{"formula": "breakup of the free negative ion MnOCl⁻ into MnCl and O⁻ fragments", "xc": "ωB97M-V//ωB97X-D3(BJ)", "remark": "not checked against measurements", "dissociation energy D_0 [eV]": 5.17}
{"formula": "the gas-phase dissociation SiPhCl3⁻ → SiCl3⁻ + Ph", "xc": "ωB97M-V//ωB97X-D3(BJ)", "remark": "not checked against measurements", "dissociation energy D_0 [eV]": 1.77}
{"formula": "gas-phase decomposition of the SiF3(O2CH)⁻ anion to O2CH⁻ and neutral SiF3", "xc": "ωB97M-V//ωB97X-D3(BJ)", "remark": "not checked against measurements", "dissociation energy D_0 [eV]": 2.46}
{"formula": "the gas-phase dissociation InMe2⁺ → InMe⁺ + CH3", "xc": "ωB97M-V//ωB97X-D3(BJ)", "remark": "not checked against measurements", "dissociation energy D_0 [eV]": 2.71}
{"formula": "gas-phase dissociation Mo(cod)⁻ → Mo⁻ + cod", "case": "cod: 1,5-cyclooctadiene", "xc": "ωB97M-V//ωB97X-D3(BJ)", "remark": "not checked against measurements; far from the other functionals; a ground state's spin is unsure; spin-contaminated", "dissociation energy D_0 [eV]": 1.44}
{"formula": "NiO⁻ + H dissociation channel of isolated Ni(O)H⁻", "xc": "ωB97M-V//ωB97X-D3(BJ)", "remark": "not checked against measurements; unsure, as CCSD(T) disagrees; a ground state's spin is unsure", "dissociation energy D_0 [eV]": 3.47}
{"formula": "gas-phase dissociation AlH2(NHtBu)⁺ → AlH2 + NHtBu⁺ (rearranged)", "xc": "ωB97M-V//ωB97X-D3(BJ)", "remark": "not checked against measurements", "dissociation energy D_0 [eV]": 1.01}
{"formula": "gas-phase dissociation Si(nPr)⁺ → Si⁺ + nPr", "xc": "ωB97M-V//ωB97X-D3(BJ)", "remark": "not checked against measurements", "dissociation energy D_0 [eV]": 4.32}